Simulation summary

At the GGA-PBE level, Al4 Ir3 Rh1 [Im-3m] shows an alloy formation enthalpy from the Pm-3m parent compounds IrAl and RhAl of -1.218 meV atom⁻¹.